First-principles data

| compound | symmetry | case | theory | remark | ΔE_sub [eV] |
|---|---|---|---|---|---|
| Al2Ga3BAs6 | P1, triclinic | substitutional Si on the Al site (SiAl) (site 1 of 2), 1 out of 4 | HSE06 hybrid DFT | - | 2.04 |
| AsTe2 | C2/m, monoclinic | substitutional Br on the Te site (BrTe) (3-fold site), 1 out of 24 | MACE-MPA-0 (machine-learned potential) | - | -0.60 |
| AgPt2S4 | I41/amd, tetragonal | substitutional Br on the S site (BrS), 1 out of 16 | r2SCAN+rVV10+SOC | doubtful: it includes the strain energy of another functional's geometry | 0.39 |
| CuSr2 | I4/mcm, tetragonal | substitutional Ni on the Cu site (NiCu), 1 out of 8 | optB86b-vdW | doubtful: it includes the strain energy of another functional's geometry | 0.19 |
| Sn3HfS8 | Pm, monoclinic | substitutional Nb on the Sn site (NbSn) (site 2 of 3), 1 out of 6 | r2SCAN+D3(BJ) | - | -1.91 |
| Au2Sr3 | R-3, rhombohedral | substitutional In on the Au site (InAu), 1 out of 12 | r2SCAN+SOC | doubtful: it includes the strain energy of another functional's geometry | 0.94 |
| Y8Sb3Te4S | R-3m | Mn substituting for Sb, 1 in 6 | r2SCAN+rVV10 | doubtful | 4.55 |
| Cu2MgSiS3Se | Cm, monoclinic | substitutional As on the S site (AsS) (site 2 of 2), 1 out of 12 | r2SCAN+rVV10 | - | 2.24 |
| AlZn3Y4 | Pmmm, orthorhombic | substitutional Ca on the Y site (CaY) (next to 2 Al and 6 Zn), 1 out of 16 | HSE06 hybrid DFT | - | 0.48 |
| Ge7C | Pm, monoclinic | substitutional P on the Ge site (PGe) (site 3 of 7), 1 out of 28 | r2SCAN meta-GGA | - | 0.01 |
| In2Ag2Se3Te | C2, monoclinic | substitutional As on the Te site (AsTe), 1 out of 4 | PET-OMat-S (machine-learned potential) | - | 0.92 |
| Ga2Nb3C | P4132, cubic | substitutional vanadium on the Nb site, 1 out of 12 | HSE06 hybrid DFT | doubtful: it includes the strain energy of another functional's geometry | 0.33 |